Simulation summary

[r2SCAN meta-GGA] La2HfO5 (space group Pnma): shear modulus μ = 63 GPa, elastic modulus = 166 GPa
[r2SCAN meta-GGA] tetragonal Pt8Mg (space group I4/mmm, no. 139): shear modulus μ = 88 GPa, elastic modulus = 236 GPa
[r2SCAN meta-GGA] NaReO4 (space group I41/a): shear modulus μ = 16 GPa, elastic modulus = 41 GPa
[r2SCAN+rVV10] rhombohedral Ga2S3 (space group R-3m, no. 166): shear modulus μ = 27 GPa, elastic modulus = 68 GPa
[r2SCAN meta-GGA] γ-CaP2O6: shear modulus μ = 34 GPa, elastic modulus = 87 GPa; vs lab value: CaP2O6 (amorphous): Young's modulus = 55.3 GPa (293 K)
[r2SCAN meta-GGA] orthorhombic NiMgSi (space group Pnma, no. 62): shear modulus μ = 61 GPa, elastic modulus = 156 GPa
[r2SCAN meta-GGA] langasite-type Zn3La3Ge2SbO14: shear modulus μ = 39 GPa, elastic modulus = 105 GPa
[r2SCAN meta-GGA] LaMn2Ge2 (space group I4/mmm): shear modulus μ = 56 GPa, elastic modulus = 137 GPa